[PBEsol on r2SCAN+rVV10 geometries] LaAlO3 perovskite, (111) film at 0% biaxial strain, space group C2/c, pseudocubic axes a ≤ b ≤ c (remark: not checked against measurements; its symmetry isn't settled): mean Born effective charge Z*_aa of La = 4.37 e, site-averaged b-axis Born effective charge of lanthanum = 4.47 e, ⟨Z*_cc⟩ of La = 4.48 e, mean Born effective charge Z*_aa of Al = 2.92 e, site-averaged b-axis Born effective charge of aluminum = 2.91 e, ⟨Z*_cc⟩ of Al = 2.91 e